Calculations on the reaction Mg* + Cl* + NH3(g) → Mg(NH2)* + HCl(g) at a top Mg atom (originally bonded to 5 Cl) on MgCl2(10-14) (1.56 nm² cell) with RPBE//r²SCAN+rVV10 (remark: not checked against measurements) yield a ligand uptake energy (negative = exothermic) of 0.91 eV.
Calculations on dissociation of adsorbed SiH3CH3 into SiH2CH3* and H* on Si-terminated t-WSi2(112) (tetragonal) with RPBE//rev-vdW-DF2 (remark: not checked against measurements) yield a ΔE of reaction with adsorbates at infinite separation of -1.19 eV.